{"formula": "amorphous SiO2 surface bearing 4.1 OH groups per nm²", "case": "reaction C2F3O2* + H* → CF3COOH at a full inhibitor layer of CF3COOH (bound by CF3COOH + OH* → C2O2F3* + H2O; 3.4 per nm²), 1.45 nm² cell", "xc": "HSE06-D3(BJ)//r2SCAN+rVV10", "remark": "r2SCAN+rVV10 missed its lab check on layers' densities and losses; a lower path may exist; one patch of a glass that a learned potential made; the products lie above the transition state; the slab has a lower form", "activation barrier [eV]": 0.67}